Simulation summary

[r2SCAN] Pt3Si2 in Cmcm: ρ = 14.21 g cm⁻³, energy above the convex hull of competing phases = 71 meV atom⁻¹, atomisation energy per atom = 5.94 eV atom⁻¹, density of states at the Fermi level = 0.30 per eV per atom
[r2SCAN+U] Ca8Fe5Al3O20 in P1: net spin moment = 0.00 Bohr magnetons per atom
[r2SCAN] Zr4GeC3 in P63/mmc, (0001) surface plane: γ_surf = 2.00 J/m²
[an optimally tuned hybrid (PBE-based)] Be2Si2Bi3P in C2: short-range HFX fraction αSR (tuned) = 23.2 %, spread Ω of the Wannier function used in the optimal tuning = 4.77 Å²
[a photodiode's simulation (drift-diffusion, with HSE06's gap and AMSET on r2SCAN's bands)] CaIn2O4 in Fd-3m (remark: for evenly absorbed light, since the calculation absorbs none): bandwidth (BW) as a photodiode = 0.66 GHz, saturation photocurrent per unit area = 106.2 A/cm²
[Boltzmann equation in r2SCAN+U] ScV2O6 in Cm: wave-like tunneling fraction of the lattice thermal conductivity at 300 K from the Boltzmann transport equation with r2SCAN+U = 16.00 %, r2SCAN+U BTE mode-averaged phonon linewidth normalized by frequency at 300 K = 4.20 %
[r2SCAN] Sc3Ge2S in Immm: formation enthalpy = -1.25 eV atom⁻¹
[r2SCAN] HfMnGe in P-62m, (11-21) surface: γ_surf = 1.79 J/m²